First-principles data

HSE run on HfO2 (space group Pca21), Mg on Hf's site next to a vacancy of O, charge -1, spin 1/2, on the O site with 3 Hf at a mean 2.10 Å, about C1 symmetry, nucleus: O with 4 Hf at 2.10 to 2.32 Å, 2.2 Å from the atom with the most spin (remark: the electron may be partly the host's own) finished: p-projected spin magnetization within the atom's PAW sphere = 0.018 electrons
HSE run on rutile titanium dioxide, substitutional chromium impurity at the titanium site, charge 0, spin 1, about C2 symmetry, nucleus: O with 2 Ti at 1.90 to 2.01 Å and 1 Cr at 1.93 Å, 1.93 Å from the atom with the most spin, mean of 2 alike finished: p-projected spin magnetization within the atom's PAW sphere = -0.007 electrons
HSE run on HfZrO4 (space group Pc), Si on Hf's site next to interstitial O, polar orthorhombic phase, Hf and Zr in alternate (001) planes, charge -1, spin 1/2, about C1 symmetry, nucleus: O with 1 O at 1.98 Å, 1 Hf at 2.04 Å and 2 Zr at 2.16 to 2.20 Å, 1.98 Å from the atom with the most spin (remark: this charge is never the stable one) finished: p-projected spin magnetization within the atom's PAW sphere = 0.401 electrons
HSE run on alpha-gallium nitride, nitrogen–manganese complex (N_i–Mn_Ga), charge +1, spin 2, about Cs symmetry, nucleus: N with 1 N at 1.27 Å, 1 Mn at 1.83 Å and 1 Ga at 1.89 Å, part of the defect, 1.83 Å from the atom with the most spin (remark: a state with opposed spins is lower; not HSE06's ground state) finished: p-projected spin magnetization within the atom's PAW sphere = 0.213 electrons
HSE run on wurtzite aluminum nitride (space group #186), vacancy–scandium complex (v_N–Sc_Al), charge +2, spin 1/2, about Cs symmetry, nucleus: N with 4 Al at 1.82 to 1.91 Å, 4.71 Å from the atom with the most spin, mean of 2 alike finished: p-projected spin magnetization within the atom's PAW sphere = 0.016 electrons
HSE run on sapphire (alumina), zinc–carbon complex (Zn_Al–C_Al), charge +2, spin 1, about C1 symmetry, nucleus: O with 2 Al at 1.86 to 1.90 Å and 1 Zn at 1.96 Å, with the most spin finished: p-projected spin magnetization within the atom's PAW sphere = 0.648 electrons
HSE run on monoclinic zirconia, vacancy–silicon complex (v_O–Si_Zr), charge -1, spin 1/2, on the O site with 3 Zr at a mean 2.09 Å, about C1 symmetry, nucleus: O with 3 Zr at 2.06 to 2.15 Å, 2.95 Å from the atom with the most spin finished: p-projected spin magnetization within the atom's PAW sphere = 0.004 electrons
HSE run on β-Ga2O3 (space group C2/m), Se on O's site, charge +1, spin 1/2, on the O site with 3 Ga at a mean 1.91 Å, about C1 symmetry, nucleus: O with 3 Ga at 1.88 to 2.03 Å, 2.56 Å from the atom with the most spin (remark: this charge is never the stable one) finished: p-projected spin magnetization within the atom's PAW sphere = 0.184 electrons
HSE run on bixbyite In2O3 (space group Ia-3), Ti on In's site next to interstitial O, charge +2, spin 1/2, on the In site with 6 O at a mean 2.19 Å, about C1 symmetry, nucleus: O with 1 O at 1.31 Å, 1 Ti at 2.09 Å and 1 In at 2.29 Å, 1.31 Å from the atom with the most spin finished: p-projected spin magnetization within the atom's PAW sphere = 0.345 electrons
HSE run on hexagonal boron nitride, oxygen–carbon complex (O_N–C_N), at the measured lattice, charge +1, spin 1/2, about Cs symmetry, nucleus: N with 3 B at 1.42 to 1.46 Å, 2.52 Å from the atom with the most spin finished: p-projected spin magnetization within the atom's PAW sphere = 0.020 electrons